Calculated properties

formula & method & remark & thermochemical threshold energy at 0 K [eV] \\
\hline
electron-attachment-induced fragmentation of vapor-phase CoH2Cl into CoH2⁻ and neutral Cl & B2GP-PLYP-D3(BJ)//ωB97X-D3(BJ) & not checked against measurements; a ground state's spin is unsure; a species has a lower, rearranged form & 0.90 \\